Computed values

r²SCAN+rVV10 run on LaCN2F (P21/m), (110) surface, 12.6 Å film (remark: doubtful: the cell isn't fully relaxed) finished: surface energy σ = 0.7 J m-2